non-polar orthorhombic (Pbcn) HfO2 with Sc on 6.25% of the cation sites and P on 6.25% of the cation sites, stress-free, one quasi-random Hf28Sc2P2O64 cell by r2SCAN+rVV10 => mean qB(Sc) 2.14 e, mean qB(Hf) 2.73 e, mean qB(P) 3.70 e, mean qB(O) -1.38 e
Sc-substituted polar orthorhombic HfO2 with Sc on 6.25% of cation sites and 1.56% of the O sites vacant to compensate it, film constrained in plane to the (111) net of the polar phase, biaxially strained by -2%, own lowest-energy orientation, alloy modeled by one Hf30Sc2O63 SQS by r2SCAN+rVV10 => mean qB(Sc) 2.11 e, mean qB(Hf) 2.72 e, mean qB(O) -1.36 e